Simulation summary

[PBEsol on r²SCAN+rVV10 geometries] a free-standing (101) film of 6 cation layers cut from tetragonal (P42/nmc) HfO2, indexed on a 3.6 × 3.6 × 5.2 Å cell, bare, doped with 2 Lu for Hf and 1 O vacancy per 45 Å² cell, dopants in the second cation layer (remark: not checked against measurements; the doped film is only metastable): solution energy (taking up bixbyite Lu2O3 and giving off monoclinic HfO2) = -0.594 eV per Lu, ΔE_vac(doped) − ΔE_vac(undoped) with ΔE_vac taken as dopant-side face minus far face = -0.94 eV